DFT results

Crystal; Case; Method; Remark; Result
C atom in an interstitial site of the asymmetric 22° (10 -9 -1 7)/(5 -11 6 7) GB in hcp Ru; site ranked 2 of 101 from the most stable by a learned potential, 0.84 solute atoms per nm²; PBEsol + Landauer transport; "the same calculation in r2SCAN missed its lab check on pure metals' clean boundaries; the solute changed the boundary's structure; may not be converged"; "additional specific resistance due to the solute -0.019 fΩ m²; resistance-area product 0.648 fΩ m²; average reflection probability R for electrons incident from the (10 -9 -1 7) grain 50.0 %; average reflection probability R for electrons incident from the (5 -11 6 7) grain 51.2 %; areal Landauer conductance 0.7805 ×10¹⁵ S/m²"
nickel impurity at the Σ5 (210)[001] symmetric tilt boundary in fcc copper; substituting for Cu, 7.0 solute atoms per nm²; r2SCAN + Landauer transport; "this method missed its lab check on pure metals' clean boundaries; the solute hardly binds there; the solute's site lies off the boundary plane"; "additional specific resistance due to the solute 0.111 fΩ m²; resistance-area product 0.253 fΩ m²; mean reflection coefficient for electrons 22.7 %; areal Landauer conductance 0.8950 ×10¹⁵ S/m²"
F at the Σ3 STGB (boundary plane (111), tilt axis [1-10]) in bcc Mo; interstitial, 5.82 solute atoms per nm²; PBEsol + Landauer transport; "the same calculation in r2SCAN missed its lab check on pure metals' clean boundaries; may not be converged"; "additional specific resistance due to the solute 0.214 fΩ m²; resistance-area product 0.985 fΩ m²; mean reflection coefficient for electrons 55.2 %; areal Landauer conductance 0.5602 ×10¹⁵ S/m²"
Ni-substituted Σ27 (1 -4 1)/(-11 -4 5) asymmetric boundary (Al site, θ = 35.4°) of CsCl-type NiAl; lowest arrangement found, 7.66 antisite atoms per nm²; r2SCAN + Landauer transport; "this method missed its lab check on pure metals' clean boundaries; includes any change in the boundary's own structure; may depend on the cell's size"; additional specific resistance due to the solute 0.245 fΩ m²